DFT results

Task: estimate the transition-state theory on HSE06-D3(BJ)//r2SCAN+rVV10 result for tricarbonyl(trimethylenemethane)ruthenium adsorbed on amorphous Ta2O5 with 4.7 OH per nm² (1.27 nm² cell) (remark: not checked against measurements; one patch of a glass that a learned potential made; the slab has a lower form).
Answer: Arrhenius activation energy of molecular desorption (250 °C) 1.01 eV, log10 of the rate constant of molecular desorption in s⁻¹ (150 °C) 5.5, log10 of the rate constant of molecular desorption in s⁻¹ (250 °C) 7.8, log10 of the rate constant of molecular desorption in s⁻¹ (350 °C) 9.3 and log10 of the rate constant of molecular desorption in s⁻¹ (450 °C) 10.4

Task: estimate the r²SCAN result for a lithium-for-aluminum substitution (Li$_\text{Al}$) in wurtzite aluminum nitride (in its lowest form at each charge) (remark: not checked against measurements).
Answer: transition level above valence band (0/-1) 0.66 eV, pressure coefficient of the transition level's height above the valence band (0/-1) -4 meV/GPa and pressure coefficient of the transition level's depth below the conduction band (0/-1) 46 meV/GPa

Task: estimate the RPBE//r2SCAN+rVV10 result for the reaction PH3(g) → PH2* + H* (dissociative adsorption) at the two atoms of one dimer (bare Si and bare Si) on (2×1) structure of the clean Si$_{0.25}$Ge$_{0.75}$(001) surface (2.51 nm² cell) (remark: r2SCAN+rVV10 missed its lab check on barriers; one random arrangement of the alloy).
Answer: activation barrier (from the adsorbed state) 0.69 eV, transition-state energy (relative to the separated reactants) 0.03 eV and reverse barrier 1.70 eV

Q: What does rev-vdW-DF2 give for adsorbed CHCHCHCC on the Si-terminated (011) facet of PtSi (axes chosen so that b < a < c) (remark: this method missed its lab check; the surface itself rearranges)?
A: The formation energy (against CH4(g) and H2(g)) is 6.84 eV.